{"formula": "V2CrGaO6", "sg": "R3", "xc": "PET-OMat-S (machine-learned potential)", "remark": "without LO-TO splitting", "ω_max(Γ) [cm-1]": 656}
{"formula": "Ta2VPd12", "sg": "I4/m", "xc": "SevenNet-0 (machine-learned potential)", "Voigt–Reuss–Hill shear modulus [GPa]": 34.73, "Hill-averaged Young's modulus [GPa]": 97.91, "stiffness matrix element C11 [GPa]": 212.6, "stiffness matrix element C12 [GPa]": 154.6, "stiffness matrix element C13 [GPa]": 173.8, "stiffness matrix element C33 [GPa]": 196.7}
{"formula": "thiourea (thiocarbamide)", "sg": "Pnma", "case": "+2.4% uniaxial strain along [001], other dimensions held", "xc": "HSE06+D3", "remark": "doubtful: the cell may not be fully relaxed", "strain energy E_s [meV atom⁻¹]": -0.225, "axial stress under uniaxial loading (tensile positive) [GPa]": 0.244}
{"formula": "Mn2GeBr6", "sg": "P-31m", "case": "P-31m order with 67% unlike pairs", "xc": "r2SCAN+rVV10", "a-axis lattice constant [Å]": 6.755, "c-axis lattice parameter [Å]": 6.260, "D_calc [g/cm3]": 4.443, "mean nearest-neighbor separation [Å]": 2.702}